Formula & Space group & Method & Calculated lowest direct bandgap [eV] \\
\hline
MgThO$_{3}$ & R3c & HSE06 hybrid DFT & 6.28 \\